Li2MnF4 (Cmmm), +1% biaxial strain in the (001) plane by PBEsol → longest Li–neighbour distance in the first coordination sphere 1.944 Å, relative change in the (001) interplanar spacing -0.864 %
K4Li2AsP (Amm2), +1.5% biaxial strain in the (001) plane by PBE → longest Li–neighbour distance in the first coordination sphere 2.491 Å, relative change in the (001) interplanar spacing -1.030 %
Li₂PdP₂O₇ (Imma, #74), uniaxial strain ε = +2.25% along [100] by PBE → longest Li–neighbour distance in the first coordination sphere 2.047 Å, average transverse strain -0.779 %
NaLiTaNbO₆ (R3, #146), under biaxial strain of -2.4% in the (0001) plane by PBE (remark: doubtful) → longest Li–neighbour distance in the first coordination sphere 2.231 Å
Li2AgCl3 (Immm), +2.4% biaxial strain in the (100) plane by PBEsol → longest Li–neighbour distance in the first coordination sphere 2.686 Å, relative change in the (100) interplanar spacing -2.201 %
Li2PdO2 (Immm), -1.5% uniaxial strain along [010] by PBEsol → longest Li–neighbour distance in the first coordination sphere 2.045 Å, average transverse strain 0.295 %
Li₂HOCl (Pnma, #62) by PBEsol → longest Li–neighbour distance in the first coordination sphere 1.929 Å
LiC (Immm, #71), under biaxial strain of +3% in the (001) plane by PBEsol → longest Li–neighbour distance in the first coordination sphere 2.527 Å, relative change in the (001) interplanar spacing -1.035 %
Li₆Hf₂O₇ (C2/c, #15), under biaxial strain of +1.5% in the (001) plane by PBE → longest Li–neighbour distance in the first coordination sphere 2.358 Å, relative change in the (001) interplanar spacing -0.763 %
alpha-LiBi, uniaxial strain ε = +1.6% along [100] by PBEsol → longest Li–neighbour distance in the first coordination sphere 3.383 Å
α-LiBO₂, under biaxial strain of -1% in the (001) plane by r2SCAN → longest Li–neighbour distance in the first coordination sphere 1.969 Å
Li₂GaAlO₄ (C222₁, #20), under biaxial strain of -1% in the (001) plane by PBE → longest Li–neighbour distance in the first coordination sphere 2.051 Å, relative change in the (001) interplanar spacing 0.841 %